We ran hybrid DFT (HSE06) on InGaZnO4 in R3m (+1% biaxial strain in the (0001) plane) and found that its calculated energy band gap is 2.95 eV. Experiment gives unstrained InGaZnO4 (R-3m) a band gap of 3.5 eV (single crystal).
When In3GaP3As in Pm (-2.25% biaxial strain in the (001) plane, other dimensions held) is calculated with PET-OMAD-S+D3(BJ) (machine-learned potential), the strain energy is 12.84 meV atom⁻¹ and the average of the two in-plane principal stresses (tension taken as positive) is -4.018 GPa.
When PdNi2Zn in P4/mmm is calculated with DFT (PBEsol), the min. optical phonon freq. at Γ (imag. as negative) is 139.8 1/cm.
When monoclinic Sr2Cd4AlInSi2 in C2, no. 5 is calculated with DFT (PBEsol), the V/N is 23.1 Å^3/atom.
We ran hybrid DFT (HSE06) on 2H-YCuO2 (-1% biaxial strain parallel to (0001)) and found that its calculated lowest direct bandgap is 4.079 eV.
When Mo2Co5NiAl4 in I4/mmm is calculated with DFT (PBEsol), the density of states within about 0.4 eV of the Fermi energy is 0.656 states/eV per atom, the shear modulus (VRH average) is 113.1 GPa, the VRH-averaged elastic modulus E is 289.2 GPa, the max. Γ phonon freq. (computed cell) is 412.6 1/cm, the ΔE_mix vs. P4/mmm MoNi3Al2 and P4/mmm MoCo3Al2 is 3.091 meV atom⁻¹ and the ν (Hill average) is 0.279.
We ran PBEsol+DMFT on tetragonal Ba2TiTaO6 in P4/mmm, no. 123 (in the unit cell of Ba2AlTaO6) and found that its largest lasting magnetic moment of any d shell in the paramagnetic regime is 0.175 Bohr magnetons, its maximum equal-time d-shell moment is 1.232 Bohr magnetons and its ratio of the quasiparticle effective mass to the band mass is 1.225.
We ran DFT (PBEsol) on tetragonal CaCoMnGe2 in I-4m2, no. 119 (+1% biaxial strain parallel to (001)) and found that its density of states within about 0.2 eV of the Fermi energy is 0.535 states/eV per atom, its spin polarisation of the electronic states near the Fermi level is -23.07 %, its largest local magnetic moment (spin contribution) is 2.401 Bohr magnetons, its strain energy is 1.437 meV atom⁻¹ and its average of the two in-plane principal stresses (tension taken as positive) is 1.364 GPa.
We ran DD-RSH-CAM on rhombohedral WS2 ([11-20]–[0001] shear strain: +2.25%) and found that its calculated energy band gap is 1.78 eV. When unstrained WS2 (3R, R3m) is measured, the optical gap is 2.07 eV.
We ran DFT (PBEsol) on tetragonal KNa2PO4 in I-42m, no. 121 and found that its ΔE_f is -2.26 eV atom⁻¹.
We ran DFT (r2SCAN) on LaSc2N in R-3m (on the lattice of YSc2N) and found that its density of states within about 0.2 eV of the Fermi energy is 1.100 states/eV per atom, its mean Fermi velocity ⟨v_F⟩ is 2.809 10⁵ m/s, its Drude plasma energy ħω_p averaged over directions is 4.211 eV, its basal-plane Drude plasma energy ħω_p is 4.688 eV, its Drude ħω_p (c-axis component) is 3.042 eV and its orientationally averaged ρλ figure of merit is 10.31 10⁻¹⁶ Ω m².
When trigonal La2AgIn3 in P3m1, no. 156 (under an applied pressure of 3 GPa) is calculated with hybrid DFT (HSE06), the min. optical phonon freq. at Γ (imag. as negative) is 81.56 1/cm.
When cubic HfCu3S4 in P-43m, no. 215 (in the unit cell of HfAg3S4) is calculated with DFT (r2SCAN), the density of states within about 0.2 eV of the Fermi energy is 1.056 states/eV per atom.
When tetragonal KCuCl2 in I-42d, no. 122 is calculated with r2SCAN+D4, the V/N is 23.5 Å^3/atom.
When orthorhombic La2S2Te in Immm, no. 71 is calculated with optB88-vdW, the ΔE_f is -2.10 eV atom⁻¹.
We ran hybrid DFT (HSE06) on trigonal InGa5As6 in P31m, no. 157 (uniaxial [11-20] strain of +3%, laterally clamped) (remark: without LO-TO splitting) and found that its highest-frequency Γ mode without LO–TO splitting is 260 1/cm.
When tetragonal BaRu2P2 in I4/mmm, no. 139 is calculated with PET-OMAD-S (machine-learned potential) (remark: without LO-TO splitting), the highest-frequency Γ mode without LO–TO splitting is 372 1/cm.
When rhombohedral ordered InP0.2Sb0.8 in R3m, no. 160 (-1.5% biaxial strain parallel to (0001)) is calculated with DFT (r2SCAN), the min. optical phonon freq. at Γ (imag. as negative) is 26.45 1/cm.
We ran PET-OMAD-S (machine-learned potential) on trigonal ScHfSnN in P-3m1, no. 164 and found that its ΔE_f is -1.32 eV atom⁻¹.
When tetragonal TaNi6Sn in P4/mmm, no. 123 is calculated with DFT (r2SCAN), the V/N is 12.3 Å^3/atom.
We ran r2SCAN+D4 on CaThI2Br4 in C2 (remark: doubtful) and found that its hole eff. mass (directional harmonic avg.) is 2.539 m_0.
When LiIBr2 in P63/mmc (+2% uniaxial strain along [1-100]) is calculated with hybrid DFT (HSE06), the calculated lowest direct bandgap is 1.780 eV.
We ran HSE06+BSE on tetragonal K2SrSiO4 in I-42m, no. 121 and found that its lowest direct exciton binding energy is 0.825 eV and its n at 589 nm including e–h interaction is 1.759.
When trigonal BaAl2H2 in P-3m1, no. 164 is calculated with PBEsol+D3(BJ), the density of states within about 0.2 eV of the Fermi energy is 0.056 states/eV per atom.